With ωB97M-V//r2SCAN+rVV10 with a CCSD(T) cluster correction, we obtain for the reaction O-SiH2(NEt2)* + O → O-SiH(NEt2)* + OH (hydrogen abstraction by a radical; following O-H* + SiH2(NEt2)2 → O-SiH2(NEt2)* + HNEt2; the grafted Si is bonded to one O of the surface) on silanol-terminated SiO2(101) in the α-cristobalite structure, αOH = 4.9 OH/nm² (single silanols only) (A = 1.63 nm² per surface cell) (remark: not checked against measurements; the path was followed in a higher electronic state) a desorption energy of the gaseous product of 6.20 eV.